First-principles data

Crystal	Space group	Case	Functional	Result
Pt6GeSi2	P-6	-1.5% biaxial strain in the (0001) plane	r²SCAN	lattice constant a 6.437 Å; lattice constant c 3.702 Å; density 16.24 g/cm³; mean distance to the nearest neighbour 2.429 Å; shortest distance from Si to its first shell of neighbours 2.382 Å; longest distance from Si to its first shell of neighbours 2.654 Å
Cu6Hg3As4S12	R3	-	r²SCAN+D3(BJ)	hole mass (harmonic mean over directions) 0.311 m_e